crystal; symmetry; functional; bulk modulus K [GPa]
HfMoSi; P-62m, No. 189; PET-OMAD-S (machine-learned potential); 179
Al2B4N5P; R3, No. 146; DFT (r2SCAN); 219
VW7; P4/mmm, No. 123; DFT (PBEsol); 310
TiRhAl2; P4/mmm; DFT (PBEsol); 150